Computed values

Calculations on CaYb2SbBr3 in P4/mmm with r²SCAN+rVV10 yield a number of 5p electrons per antimony atom in filled states of 4.3, a Sb 5p-band center vs. VBM (occupied states) of -2.72 eV, a number of 4p electrons per bromine atom in filled states of 5.4 and a Br 4p-band center vs. VBM (occupied states) of -5.58 eV.

With r²SCAN+rVV10, we obtain for AuSb3 in R-3m, rhombohedral a number of 5d electrons per gold atom in filled states of 9.6, a DOS-weighted average of E − E_F over occupied Au 5d states of -4.97 eV, a number of 5s electrons per antimony atom in filled states of 1.8, a DOS-weighted average of E − E_F over occupied Sb 5s states of -9.25 eV, a number of 5p electrons per antimony atom in filled states of 3.2 and a DOS-weighted average of E − E_F over occupied Sb 5p states of -3.35 eV.

With r²SCAN+U, we obtain for Ba2CuPuO6 in I4/m a number of 5f electrons per plutonium atom in filled states of 4.8, a Pu 5f-band center vs. VBM (occupied states) of -2.10 eV, a number of 2p electrons per oxygen atom in filled states of 4.9 and an O 2p-band center vs. VBM (occupied states) of -2.73 eV.

Calculations on Sn4RhNi3Sr2 in P-4m2, tetragonal with r2SCAN meta-GGA yield a number of 5p electrons per tin atom in filled states of 3.1 and a DOS-weighted average of E − E_F over occupied Sn 5p states of -2.83 eV.